DFT results

| compound | case | theory | remark | segregation energy from a substitutional site in bulk Ir (negative if bound) (most stable site) [eV] |
|---|---|---|---|---|
| Al impurity at the Sigma 11 (113) symmetric tilt boundary about [1-10] in fcc Ir | one solute atom per 0.86 nm² | RPBE | the same calculation in r2SCAN missed its lab check | -0.21 |